r2SCAN+U run on Eu2MnSbO7 [Imma, orthorhombic] finished: Fermi-level DOS including spin-orbit effects = 0.47 per eV per atom
r²SCAN run on Ni2Sn2Sb [P2_1/m, monoclinic] finished: Fermi-level DOS including spin-orbit effects = 0.40 per eV per atom
r²SCAN run on Nb3W2B6 [Cmmm, orthorhombic] finished: Fermi-level DOS including spin-orbit effects = 0.34 per eV per atom, cohesive energy with SOC = 7.15 eV/atom
r²SCAN run on HfZrPtCu [Amm2] finished: Fermi-level DOS including spin-orbit effects = 0.70 per eV per atom, cohesive energy with SOC = 5.84 eV/atom
r²SCAN run on Ca2Ir3CuSn4 [P-4m2, tetragonal] finished: Fermi-level DOS including spin-orbit effects = 0.54 per eV per atom
r²SCAN run on SrAu6Zn [P4/mmm, tetragonal] finished: Fermi-level DOS including spin-orbit effects = 0.40 per eV per atom
r²SCAN run on Cu3CrTe3S [R3m, rhombohedral] finished: Fermi-level DOS including spin-orbit effects = 0.28 per eV per atom
r²SCAN run on HfTi2Bi [P4/mmm, tetragonal] finished: Fermi-level DOS including spin-orbit effects = 0.83 per eV per atom
r²SCAN run on YbRhB4 [Pbam, orthorhombic] finished: Fermi-level DOS including spin-orbit effects = 0.71 per eV per atom
r²SCAN run on Hf2Al [I4/mcm, tetragonal] finished: Fermi-level DOS including spin-orbit effects = 0.88 per eV per atom, cohesive energy with SOC = 5.52 eV/atom
r²SCAN run on Ba2PtZn3Ga4 [P-4m2, tetragonal] finished: Fermi-level DOS including spin-orbit effects = 0.41 per eV per atom
r²SCAN run on Mg3Au5 [P4/mmm, tetragonal] finished: Fermi-level DOS including spin-orbit effects = 0.28 per eV per atom
r2SCAN+rVV10 run on RbCr5Te8 [C2/m] finished: Fermi-level DOS including spin-orbit effects = 0.27 per eV per atom
r²SCAN run on CrPa8S17 [C2/m, monoclinic] finished: Fermi-level DOS including spin-orbit effects = 0.70 per eV per atom
r2SCAN+rVV10 run on tellane (H2Te) [P2_1/m, monoclinic] finished: Fermi-level DOS including spin-orbit effects = 0.14 per eV per atom
r²SCAN run on La4TiSn8 [Pmm2, orthorhombic] finished: Fermi-level DOS including spin-orbit effects = 0.51 per eV per atom
r2SCAN+rVV10 run on La5Si2Bi2 [Cmce] finished: Fermi-level DOS including spin-orbit effects = 0.68 per eV per atom
r²SCAN run on Ba2Au6AlGe [Immm] finished: Fermi-level DOS including spin-orbit effects = 0.31 per eV per atom
r²SCAN run on Nb3Au2N [P4_132, cubic] finished: Fermi-level DOS including spin-orbit effects = 0.69 per eV per atom
r²SCAN run on TiTa2Ir [Ama2, orthorhombic] finished: Fermi-level DOS including spin-orbit effects = 0.62 per eV per atom, cohesive energy with SOC = 7.12 eV/atom
r2SCAN+rVV10 run on KCoUTe3 [Cmcm, orthorhombic] finished: Fermi-level DOS including spin-orbit effects = 0.38 per eV per atom
r²SCAN run on LaAg2SnSi [I4mm, tetragonal] finished: Fermi-level DOS including spin-orbit effects = 0.24 per eV per atom
r²SCAN run on Sr2CuTe2F2 [P-4m2, tetragonal] finished: Fermi-level DOS including spin-orbit effects = 0.31 per eV per atom
r²SCAN run on CrPt9In2 [P4/mmm] finished: Fermi-level DOS including spin-orbit effects = 0.97 per eV per atom